PtDyGe₂ in Immm
functional: DFT-r2SCAN
mass density: 10.86 g cm⁻³
E_hull (compound itself excluded from the hull): -9 meV/atom
D(EF): 0.26 per eV per atom

In₂AgLiSe₄ in Pmn2₁
functional: r²SCAN+rVV10
mass density: 5.15 g cm⁻³
E_hull (compound itself excluded from the hull): 5 meV/atom
cohesive energy Ec: 3.37 eV per atom